compound  method  remark  shortest distance to an Ru atom at the transition state of the lowest-barrier hop [angstrom]  height above the topmost atom of the clean surface at the saddle point of the lowest-barrier hop [angstrom]  Bader charge at the saddle point of the lowest-barrier hop [e]  adatom spin moment magnitude (Hirshfeld) at the lowest-barrier hopping saddle point [μ_B]
isolated Ru adatom on Ru(0001) with in-surface Si at a concentration of 1/4 ML  GGA-PBEsol  the added element's arrangement is assumed  2.26  1.64  -0.08  0.00